First-principles data

AlN, Zn substituting for Al paired with Ca substituting for Al (ZnAl–CaAl), charge +1, spin 3/2, about Cs symmetry, nucleus: Al with 4 N at 1.86 to 1.90 Å, 1.9 Å from the atom with the most spin, mean of 2 alike, the higher in isotropic coupling's size of 2 such by PBEsol on HSE06 geometries (remark: a state with opposed spins is lower; the ground state is unsure; the isotropic part lacks core polarization) → isotropic ²⁷Al HFCC -5.91 MHz, ²⁷Al dipolar hyperfine coupling b (A∥ = a_iso + 2b) 0.17 MHz